Calculated properties

Formula  Space group  Functional  Electronic density of states near the Fermi level (within about 0.4 eV) [states/eV per atom]
B11 ZrAg  P4/nmm  r2SCAN+SOC  0.524